DFT results

SbSI (Pnma), (100) surface / r2SCAN / surface energy per unit area: 0.09 J/m^2